Simulation summary

The reaction O-H* + HfCp(NMe2)3 → O-Hf(C5H5)(NMe2)2* + HNMe2 (HfCp(NMe2)3 = (cyclopentadienyl)tris(dimethylamido)hafnium) at a full inhibitor layer of butyltrihydroxysilane (bound by Si(nBu)(OH)3 + OH* → SiC4H11O3* + H2O; 4.2 per nm²), less one molecule per cell, on amorphous HfO2 with 6.7 OH per nm² (1.19 nm² cell) was studied in rev-vdW-DF2//r2SCAN+rVV10 (remark: not checked against measurements; a lower path may exist; from a constrained structure, not a true saddle; one patch of a glass that a learned potential made; the reference layer relaxed to a lower form), where its transition-state energy relative to the separated reactants equals 3.87 eV, its E_a from the adsorbed state equals 4.64 eV and its inhibitor-induced shift in transition-state energy (inhibited minus uninhibited surface, each at its best site) equals 5.27 eV.
an adlayer of atomic F on Al/Ir-terminated IrAl(110) (1.02 nm² cell) was studied in optB88-vdW//rev-vdW-DF2 (remark: not checked against measurements; the surface itself rearranges; may be far too high, as forms that rebuild the surface were set aside), where its mean formation energy per adsorbate at 11.7 per nm², against F2(g) equals -3.57 eV and its mean formation energy per adsorbate at 13.7 per nm², against F2(g) equals -3.58 eV.
Within HSE06 ΔSCF on r2SCAN+rVV10 geometries, a Si atom (in H8NSi3; bonded to 3 H and N; one of 2 alike) of the adsorbed product of the step O-H* + SiH3(NSi2H6) → O-SiH2(NSi2H6)* + H2 on a-SiO2 functionalized with OH at 4.1 groups/nm² (0.69 nm⁻² coverage) (remark: its lab check passed, but had no case like this; one small patch, and a learned potential made the glass; the surface is metastable, as it has a lower form; the product may have lower forms) is found to have a Si 2p3/2 binding energy (referenced to the vacuum level of the adsorbate-free surface, calibrated to one measured line) of 106.65 eV and a ΔE_B(Si 2p3/2) relative to the substrate line of -2.26 eV.
Within HSE06 on r2SCAN geometries, an O atom (bonded to 1 In and 2 Ga; 2.91 Å from the defect) at an O vacancy holding one H (charge +1; as H on metal; the missing O was bonded to 1 In, 1 Ga and 1 Zn; nearest metals Zn at 1.8 Å, In at 2.0 Å, Ga at 2.8 Å, Zn at 3.0 Å and Zn at 3.3 Å) in amorphous InGaZnO4 of low density (5.24 g/cm³) (remark: such values missed their lab check; a learned potential made the glass; the structure isn't a minimum in HSE06) is found to have a ¹⁷O quadrupolar coupling constant C_Q of 5.54 MHz.
Within r2SCAN, a Ga atom (neighbours O at 1.86, 1.86 and 1.87 Å; H at 1.60 Å; nearest metal Zn at 2.84 Å; 1.6 Å from the defect) at an O vacancy holding two H (charge +1; as one H on metal and a hydroxyl; the missing O was bonded to 2 Ga and 2 Zn; nearest metals Zn at 1.7 Å, Ga at 1.9 Å, Ga at 2.3 Å, Zn at 2.5 Å and Ga at 3.4 Å) in a-In–Ga–Zn–O with cation ratio In:Ga:Zn = 1:3:2 (remark: not checked against measurements; a learned potential made the glass; it may ionize in a larger cell; this method's Ga and In couplings were 30 to 70% too small in two measured radicals; the isotropic part lacks core polarization; this form is never the stable one in HSE06) is found to have an isotropic average Tr(A)/3 of the ⁶⁹Ga hyperfine tensor of 491 MHz, a ⁶⁹Ga hyperfine tensor eigenvalue closest to zero of 474 MHz, an intermediate-magnitude ⁶⁹Ga A-tensor principal component of 475 MHz and a largest-magnitude principal value of the ⁶⁹Ga hyperfine tensor of 524 MHz.
Within PBEsol on HSE06 geometries, Fe substituting for Hf in ordered Hf0.5Zr0.5O2 (space group Pc, monoclinic) (polar orthorhombic phase, Hf and Zr in alternate (001) planes, charge +2, spin 2, about C1 symmetry, nucleus: Zr with 7 O at 2.01 to 2.35 Å, 3.28 Å from the atom with the most spin) (remark: hardly checked against measurements for such a metal; a lower, rearranged state exists; the ground state is unsure; the isotropic part is numerically unsure by about 3 MHz; the isotropic part lacks core polarization) is found to have a ⁹¹Zr isotropic hyperfine coupling constant of -4.64 MHz.
H2_ad → 2 H_ad on Ir(111) was studied in RPBE//rev-vdW-DF2 (remark: a stray imaginary mode, so a lower structure may lie near; the saddle is mainly another motion than the bond's breaking), where its barrier height from the adsorbed reactant to the transition state equals 0.16 eV and its apparent activation energy relative to the gas-phase reactant equals 0.18 eV.
The band of the rock of GeH3 bonded to Ge (2 modes per cell) at the reacting site before the step GeH3* → GeH* + H2(g) (at the two atoms of one dimer (Ge-GeH3 and Ge-H)) on otherwise H-covered Si(001)-2×1 (2.4 nm² cell) was studied in PBEsol (remark: not checked against measurements), where its IR intensity per cell with the field normal to the surface equals 0.9 km/mol.
the reaction CH3C(C)CH* → CH2C(C)CH* + H* on N-terminated ε-TaN(10-11) was studied in optB88-vdW//rev-vdW-DF2 (remark: not checked against measurements), where its Δ_rE for separately adsorbed species equals -0.07 eV.
the gas-phase dissociative ionization e⁻ + CHCl=CHCl → CHClCH + Cl⁺ + 2 e⁻ (parent molecule: (Z)-1,2-dichloroethylene) was studied in PBE0-D3(BJ)//ωB97X-D3(BJ), where its thermochemical reaction threshold ΔE(0 K) equals 17.00 eV.
Within ωB97M-V/SMD//B3LYP-D4 with no outer waters, the dication [Ru(C3H3O4)(H2O)4]²⁺ in water (octahedral, doublet, ligand bound by 2 carboxyl O, protonated at carboxyl O; ligand, in any protonation state: malonate) is found to have a HOMO energy level (E_HOMO) of -10.185 eV, a lowest unoccupied MO energy (orbital may be spatially diffuse) of -1.526 eV, a continuum-model energy of solvation of -1004.8 kJ mol⁻¹ and a dipole moment relative to the centre of mass of 20.53 D.
Within r2SCAN+rVV10, the polar Pca2₁ phase of Hf0.5Zr0.5O2 with 6.25 cat.% Y and compensating vacancies on 1.56% of O sites ((111) film, equibiaxial strain -3%, one SQS realization, cell contents Hf15Zr15Y2O63) (remark: not checked against measurements) is found to have a tr(ε^S)/3 (static, relative) of 22.8, a static dielectric constant perpendicular to the film plane at constant strain of 23.5, a mean high-frequency relative permittivity of 4.83, a static relative permittivity ε_r along the long axis a at constant strain of 18.9, a low-frequency dielectric constant along [010], clamped cell of 22.7 and a κ along the polar axis c (static, fixed strain) of 26.6.